Calculations on gaseous Mo(CO)2(PH3) (name: dicarbonyl(phosphine)molybdenum) with G0W0@ωB97X-D3(BJ)//ωB97X-D3(BJ) (remark: not checked against measurements) yield a binding energy of occupied level 13 counted down from the HOMO, degenerate levels counted once of 32.6 eV.
With HSE06, we obtain for the La<sub>Hf</sub>-W<sub>Hf</sub> complex in HZO (HfZrO<sub>4</sub>) [Pc, no. 7] (ordered alloy, lowest-energy configuration for each charge state) (remark: it may have changed its form; not checked against measurements) a variation in defect formation energy with Fermi level at the top of the valence band, charge state +1, isotropic volume change of +1.5% of -226 meV and a change in defect formation energy at +2% biaxial strain in the (001) plane for charge state +1, with the Fermi level at the VBM of -623 meV.
With r2SCAN with a full core hole, we obtain for an O atom (neighbours Zn at 1.96 Å (which has 4 O), In at 2.11 Å (5 O), In at 2.19 Å (6 O), In at 2.22 Å (6 O)) in amorphous In-Zn oxide (In:Zn = 5:1) (defect-free, quenched sample 3, 1 eV broadening, energy scale calibrated to ZnO's measured peak) (remark: not checked against measurements; a learned potential made the glass) a cross section at the 1st of 3 maxima in the O K-edge NEXAFS spectrum of 1.11 Mb, a X-ray absorption cross-section σ at the 2nd of 3 O K-edge peaks of 0.77 Mb and an O K-edge NEXAFS cross section at the 3rd of 3 maxima of 0.71 Mb.
Calculations on an O atom (bonded to 4 Al at 1.75 to 2.22 Å; 3.0 Å from the defect's centre; 2.2 Å into the amorphous Al2O3 from the interface) at an O vacancy (charge +2; 3.0 Å into the amorphous Al2O3 from the interface) in a stack of a-ZrO<sub>2</sub>/a-Al<sub>2</sub>O<sub>3</sub> stack with r2SCAN ΔSCF on HSE06 geometries (remark: atoms' shifts narrowly missed their lab check; one small model of the interface; includes a wider rearrangement of the stack; includes this model's interface dipole) yield an O 1s CLS vs. mean BE inside defect-free a-ZrO<sub>2</sub> of 2.10 eV.
With HSE06 ΔSCF on r2SCAN+rVV10 geometries, we obtain for a C atom (bonded to 3 H and N; one of 4 alike) of intact adsorbed W(NtBu)2(NMe2)2 on surface-hydroxylated m-HfO<sub>2</sub>(-111) (2.3 OH_t and 2.3 OH_br per nm²) (adsorbed at an areal density of 0.57/nm²) (remark: its lab check passed, but had no case like this; at best metastable, as a reacted form is lower) an E<sub>B</sub>(C 1s) (adsorbate-free surface E<sub>vac</sub> = 0, calibrated to one experimental line) of 289.88 eV.
Calculations on a Zn atom (bonded to 3 O; to 4 O without the defect; 1.43 Å from the defect) at an O vacancy with one H 2.6 Å away (charge -1; as H on metal; the missing O was bonded to 1 Ga and 2 Zn; the metals nearest to the vacant site are Zn at 1.4 Å, Zn at 1.5 Å, Zn at 1.8 Å, Ga at 2.5 Å and Zn at 2.9 Å) in amorphous Ga-Zn oxide (Ga:Zn = 1:5) with r2SCAN (remark: not checked against measurements; a learned potential made the glass; it may ionize in a larger cell; metals trap two of the electrons, and in HSE06 such forms are almost never as stable as charge +1; without the cell's charged background, about 0.2 eV higher per unit of positive charge; with the core hole its sign may differ) yield a Zn 1s BE shift (initial state only) vs. mean Zn BE of the defect-free film of 0.43 eV and a Zn 1s binding energy shift without final-state effects, relative to the same atom in the absence of the defect of 0.74 eV.
Calculations on the In<sub>Ge</sub>-F<sub>i</sub> complex in diamond-cubic germanium (at the measured lattice, charge 0, atom: In with 1 F at 2.14 Å and 3 Ge at 2.52 to 2.53 Å, part of the defect) with r2SCAN ΔSCF (remark: such values missed their lab check, which had only other elements; one k-point can split like atoms by about 0.3 eV) yield an In 3d XPS chemical shift vs. In on the Ge site (q = -1) of 0.65 eV, an initial-state contribution to the In 3d core-level shift relative to substitutional In on the Ge site in charge state -1 of 0.45 eV and a final-state contribution to the In 3d core-level shift relative to In on the Ge site in charge state -1 of 0.20 eV.
Calculations on the reaction Al(Me-amd)Cl2* → Al(Me-amd)Cl* + Cl* on Al/Cu-terminated η2-CuAl(001) (axes b < c < a) (Me-amd: N,N'-dimethylacetamidinate) with rev-vdW-DF2 (remark: this method puts whole depositions too far uphill) yield a ΔE<sub>rxn</sub> (species adsorbed separately) of -0.54 eV.
Calculations on the etch step (*O)3Si(OSi(CH3)3) + HF(g) + NH3(g) → (*O)3SiF + NH3(g) + Si(CH3)3(OH)(g) (HF replacing OSi(CH3)3, with NH3 as the proton's relay) on amorphous SiO<sub>2</sub> carrying 2.1 O-bound trimethylsilyl groups and 2.1 OH on each square nanometer (at the Si atom initially coordinated to four O atoms at 1.59, 1.61, 1.65 and 1.65 Å, breaking the 1.59 Å bond, 1.45 nm² supercell) with HSE06-D3(BJ)//r2SCAN+rVV10 with a ωB97M-V cluster correction (remark: not checked against measurements; one patch of a glass that a learned potential made; one site of one small amorphous model) yield an energy of co-adsorption of both molecules prior to reaction (exothermic negative) of -1.31 eV, a net energy change from isolated reactants to isolated products of 0.14 eV, an adsorbed product complex energy with respect to the isolated reactants of -0.63 eV and a ΔE for desorbing both volatile reaction products of 0.77 eV.
With r2SCAN+rVV10, we obtain for a neighbouring Co_W + O_Se defect pair in a free-standing 2H-WSe<sub>2</sub> monolayer (remark: a lower bound, as the guest's own compounds aren't counted; not checked against measurements) an E<sub>form</sub> (neutral, W-rich, Co ref. hcp Co, O ref. O<sub>2</sub> gas) of 0.33 eV and an E<sub>form</sub> (neutral, Se-rich, Co ref. hcp Co, O ref. O<sub>2</sub> gas) of -0.48 eV.
With rev-vdW-DF2 + harmonic transition-state theory, we obtain for F diffusion into the Mo(111) surface (θ_F = 5.8 nm⁻² (3 atoms/cell), least-bound atom, IS: lowest subsurface minimum at depth ≤ 2.15 Å, FS: lowest minimum at depth 2.15–4.3 Å, rest of the adlayer still adsorbed) (remark: not checked against measurements) a log₁₀ k (T = 200 °C, k in s⁻¹) of 8.4, a log₁₀ k (T = 300 °C, k in s⁻¹) of 9.2 and a log₁₀ k (T = 400 °C, k in s⁻¹) of 9.7.
With HISS, we obtain for V_O near the HfSiO<sub>4</sub>/Si(001) interface (0.9 Å into the amorphous HfSiO4 from interface 1, the upper (001) face of Si against HfSiO4, total charge 0, reaction: Si-Si + H2 → Si-H + H-Si) (remark: one path at one site in one model; not checked against measurements) a relative energy of the initial state (zero: separated neutral site and H<sub>2</sub> gas molecule) of 0.23 eV, an E<sub>TS</sub> − E(site⁰) − E(H<sub>2</sub>, gas) of 1.79 eV and a relative energy of the final state (zero: separated neutral site and H<sub>2</sub> gas molecule) of -0.61 eV.
Calculations on solute Sb atoms in dinickel silicide (Ni<sub>2</sub>Si) [Pnma, no. 62] (chemical potentials bounded by the elemental phases or spontaneous vacancy formation, competing compounds not considered) with r2SCAN (remark: this method missed its lab check; this route is in doubt) yield an equilibrium activation energy for diffusion by the Ni vacancy mechanism, relative to its most stable site (Ni-rich limit) of 5.73 eV and an equilibrium E<sub>a</sub> for Ni-vacancy-assisted diffusion from the ground-state site, Si-rich of 2.57 eV.
With RPBE on rescaled rev-vdW-DF2 geometries, we obtain for outward hopping of C atoms at the RuAl(110) surface with Al/Ru termination (1.3 C atoms/nm², from the lowest-energy site at a depth of 2.15–4.3 Å to the lowest-energy site within 2.15 Å below the surface) (remark: not checked against measurements) an overall ΔE‡ (no ZPE correction) of 1.29 eV.
With rev-vdW-DF2, we obtain for an ordered monolayer of the phosphonic acid C8H19O3P (R-PO(OH)2 → RPO3H* + H*, R = octyl, H* on a surface anion) on Al<sub>2</sub>O<sub>3</sub>(1-102) (α phase, clean surface) (2.74 molecules per square nanometre, with 2 in the computational cell) (remark: this kind of calculation missed its lab check; such changes were mostly too negative; protons moved, so the layer isn't quite the equation's product) a coating-induced work function change Δφ from the vacuum level shift under flat-band conditions of -0.27 eV.
Calculations on a v<sub>La</sub> center in rhombohedral LAO [R-3c, no. 167] (spin magnetic moments of 1 and 0 μB in charge states -2 and -3, respectively) with HISS (remark: from an extrapolated curve; such barriers missed their lab check, and real ones can be far lower) yield a non-radiative electron-capture barrier by Marcus theory, starting from charge state -2 of 2.02 eV, a ΔE<sub>b</sub> for hole capture, q = -3 (classical, from potential energy curves along the configuration coordinate) of 0.00 eV and a hole capture barrier from Marcus theory (initial charge state -3) of 0.01 eV.
With PBE0-D4//rev-vdW-DF2, we obtain for solid C8H20Sb2 (SMILES C[CH2][Sb]([CH2]C)[Sb]([CH2]C)[CH2]C) (molecular crystal, space group P21/c, 4 formula units per primitive cell) (remark: the same calculation in rev-vdW-DF2 missed its lab check on differences between like compounds; melting and decomposition are ignored; the crystal's bond lengths may be wrong, to judge by measurements; the crystal's vibrations may need more k-points; the crystal's structure is less sure, from a coarse mesh) a base-10 logarithm of the vapor pressure in Pa at 25 °C of -1.3, a base-10 logarithm of the vapor pressure in Pa at 100 °C of 2.2, a base-10 logarithm of the vapor pressure in Pa at 150 °C of 3.8, a base-10 logarithm of the vapor pressure in Pa at 200 °C of 5.1 and a T<sub>sub</sub>(P<sub>vap</sub> = 1 Torr) of 372 K.
With HSE06 + one-dimensional multiphonon theory, we obtain for interstitial C next to interstitial C in 4H-SiC [P63mc] (net spin 0 μB at charge +2 and 1 μB at charge +1) (remark: such values missed their lab check badly, and real capture can be far faster) a direct MPE hole capture cross section at 300 K (initial charge +1) of 1.4e-18 cm², a direct MPE hole capture cross section at 150 K (initial charge +1) of 2.4e-19 cm², a direct MPE hole capture cross section at 450 K (initial charge +1) of 2.8e-18 cm², a hole trapping coefficient at 300 K via direct multiphonon emission, trap charge state +1 prior to capture of 1.2e-11 cm³/s and a thermal activation energy of σ<sub>p</sub> near 300 K, hole capture by the defect in charge state +1 of 0.05 eV.
Calculations on the aqueous acid hydrolysis with H<sub>3</sub>O⁺ of the Hf–O bond of Hf(OSiH<sub>3</sub>)<sub>2</sub>(OH)–OSiH<sub>3</sub> (cluster model of Hf silicate) (3 extra explicit H2O, [etchant] = 1 M, hydrolysis pathway) with r2SCAN-D4/SMD//B3LYP-D4 (remark: this method missed its lab check; the metal has fewer neighbors than in many solids, so may react far more easily than its film; the metal may hold too few waters; ωB97M-V's barriers on metals are below measured ones; forms with a further bridge, which can be much lower, were left out) yield a Gibbs free energy barrier at 25 °C (largest rise from the reactants or any preceding minimum) of 59.9 kJ mol⁻¹ and a log10 k (Eyring, per bond, k in s⁻¹, 25 °C, 1 M etchant) of 2.3.
Calculations on an O atom (bonded to 2 In and 2 Zn; 3.35 Å from the defect) at an O vacancy (charge 0; the missing O was bonded to 2 In and 2 Zn; nearest metals Zn at 1.7 Å, In at 2.1 Å, In at 2.1 Å, Zn at 2.7 Å and Zn at 3.3 Å) in amorphous indium-zinc oxide (1:2 In:Zn) with HSE06 on r2SCAN geometries (remark: such values missed their lab check; a learned potential made the glass; it may ionize in a larger cell) yield an electric quadrupole coupling constant C_Q of the O-17 nucleus of -1.35 MHz.
Calculations on the aqueous conversion of [AsO2(C3H2O4)(OH)]²⁻ (tetrahedral, singlet, ligand bound by 1 carboxyl O) to [As(C3H2O4)(OH)5]²⁻ (octahedral, singlet, ligand bound by 1 carboxyl O) (balanced by liquid water; ligand, in any protonation state: malonate) with r2SCAN-D4/SMD//B3LYP-D4 with no outer waters (remark: not checked against measurements) yield a standard Gibbs free energy change at 25 °C of 8.6 kJ mol⁻¹.
Calculations on gaseous GaMe3(OMe2) (name: (dimethyl ether)trimethylgallium) with binary-encounter-Bethe (BEB) theory on G0W0 levels//ωB97X-D3(BJ) (remark: not checked against measurements) yield an electron-impact TICS at 10 eV of 0.252 Å², an electron-impact TICS at 12 eV of 0.904 Å², an electron-impact TICS at 15 eV of 2.98 Å², an electron-impact TICS at 20 eV of 7.65 Å², an electron-impact TICS at 30 eV of 14.5 Å² and an electron-impact TICS at 50 eV of 20.0 Å².
With HSE06 (partly with r2SCAN force constants) + T-matrix and Boltzmann transport, we obtain for an Ir<sub>Si</sub> center in zinc-blende GeSi (ordered model, q = +1, n<sub>def</sub> = 1×10²⁰ cm⁻³, without phonon-carrier scattering) (remark: the same calculation in r2SCAN missed its lab check on dopants that give free carriers; from a small supercell, whose images affect the defect strongly; the real, disordered material conducts heat much less well) a κ<sub>lat</sub>(200 K) of 54.0 W/(m K), a κ<sub>lat</sub>(400 K) of 33.9 W/(m K) and a κ<sub>lat</sub>(600 K) of 26.2 W/(m K).
With r2SCAN-D4//ωB97X-D3(BJ), we obtain for the gas-phase oxidative addition Rh(hfac)(CO) + HI → RhH(hfac)I(CO) (hfac: hexafluoroacetylacetonate) (remark: the same calculation in ωB97M-V missed its lab check on transition metals' reaction enthalpies) a 298 K reaction enthalpy of -177.8 kJ mol⁻¹.
Calculations on an excess Ni atom in non-crystalline HfAl<sub>2</sub>O<sub>5</sub> (q = +3, E<sub>F</sub> = E<sub>g</sub>/2 above the VBM, average of the lowest-energy sites of all cells) with HSE06 on r2SCAN geometries (remark: not checked against measurements; a learned potential made the glass; the glass settled further in some cells) yield a solution energy (atomic Ni reference) of -1.29 eV.
With HSE06 on r2SCAN geometries, we obtain for an O atom (bonded to 2 In and 1 Ga; to 1 In, 1 Ga and 1 Zn without the defect; 1.93 Å from the defect) at an O vacancy (charge +2; the missing O was bonded to 1 In and 2 Ga; nearest metals In at 1.8 Å, Ga at 2.2 Å, Ga at 2.5 Å, In at 3.2 Å and Ga at 3.5 Å) in amorphous In-Ga-Zn oxide (In:Ga:Zn = 1:4:1) (remark: such values missed their lab check; a learned potential made the glass; includes a lasting rearrangement of the glass) an electric quadrupole coupling constant C_Q of the O-17 nucleus of 7.17 MHz.
Calculations on an N vacancy near the interface of SiO<sub>2</sub> deposited on the polar faces of GaN (GaN (0001) Ga-face against SiO<sub>2</sub>, interface 1, 1.3 Å into GaN, site bonded to 4 Ga) with HISS (remark: one site in one model; a metastable level in HSE06; the defect moves or rebonds away from this site; includes a wider rearrangement of the stack; a lower state of another sort isn't counted; not converged with the cell's size; the same calculation in HSE06 missed its lab check) yield an E(+3/+2) − E<sub>V</sub>, with E<sub>V</sub> of GaN of 2.43 eV.
Calculations on an O vacancy near the interface of SiO<sub>2</sub> deposited on the polar faces of Al<sub>0.25</sub>Ga<sub>0.75</sub>N (1.0 Å on the a-SiO<sub>2</sub> side of interface 1, Al<sub>0.25</sub>Ga<sub>0.75</sub>N(0001) metal face, at a site bonded to 1 Al + 1 Si) with HSE06 (remark: one site in one model; a metastable level; this method missed its lab check) yield an E(+1/0) − E<sub>V</sub>, with E<sub>V</sub> of Al<sub>0.25</sub>Ga<sub>0.75</sub>N of 1.85 eV, a thermodynamic transition level (+1/0), energy below the conduction band edge of Al<sub>0.25</sub>Ga<sub>0.75</sub>N of 1.87 eV, a +1/0 trap level above the valence band edge of amorphous SiO<sub>2</sub> of 2.85 eV and a thermodynamic transition level (+1/0), energy below the conduction band minimum of amorphous SiO<sub>2</sub> of 4.62 eV.
With r2SCAN-D4/SMD//B3LYP-D4, we obtain for the aqueous In(NH<sub>2</sub>)<sub>2</sub>(NH<sub>3</sub>)-NHIn(NH<sub>2</sub>)<sub>2</sub>(NH<sub>3</sub>) + HCl reaction (In–N cleavage, InN cluster model) (3 additional explicit water molecules, 1 M preassociated etchant, incoming ligand binds to the metal first) (remark: this method missed its lab check; includes the metal's uptake of water; the metal may hold too few waters; forms with a further bridge, which can be much lower, were left out) a Gibbs energy change ΔG for forming the prereaction complex from the separated reactants at 25 °C of -295.3 kJ mol⁻¹, a ΔG of TS1 for In-Cl bond formation at 25 °C with respect to the separate reactants of -275.0 kJ mol⁻¹, a Gibbs free energy change from the separated reactants to the bond-intact intermediate bearing a new non-water ligand on the metal center at 25 °C of -284.8 kJ mol⁻¹, a free energy of the second transition state (In–N bond breaking) relative to the isolated reactants at 25 °C of -235.2 kJ mol⁻¹ and a Gibbs energy ΔG of the post-reactive complex relative to the reactants at infinite separation (25 °C) of -260.6 kJ mol⁻¹.
Calculations on the etch step ClF3(g) → ClF2 (on 2 Au) + F (on 2 Au) (ClF3 breaking its Cl-F bond) on bare Au(111) surface (surface area of 1.16 nm² per cell) with r2SCAN+rVV10 (remark: not checked against measurements) yield an E(product) − E(separated reactants) of -3.10 eV.
Calculations on Ni on Hf's site in 1T-HfS2 [P-3m1] (with the pure elements as reservoirs) with rev-vdW-DF2 with HSE06 band edges (remark: not checked against measurements) yield a defect formation enthalpy with the Fermi energy at midgap of 5.20 eV and a lowest-formation-energy charge state at midgap of 0.00 e.
Calculations on a Sn<sub>Hf</sub> center in zircon-type hafnium silicate (charge +1, spin 1/2, about C1 symmetry, nucleus: O with 1 Si at 1.60 Å and 2 Hf at 2.11 to 2.26 Å, 2.63 Å from the atom with the most spin) with PBEsol on HSE06 geometries yield an isotropic hyperfine interaction with the oxygen-17 nucleus of -0.99 MHz, an anisotropic part b of the ¹⁷O hyperfine interaction (A∥ = a<sub>iso</sub> + 2b) of -7.17 MHz, a ¹⁷O nuclear quadrupole coupling e²Qq/h of -2.00 MHz and an integrated spin magnetization in the atom's Voronoi volume of 0.044 electrons.